formula  symmetry  system  functional  difference between the highest and lowest coefficients of linear thermal expansion along the lattice axes over 300–800 K, from molecular dynamics with a universal machine-learning interatomic potential [ppm/K]
SrPtIn4  Cmcm  temperature: 800  PET-MAD  2.5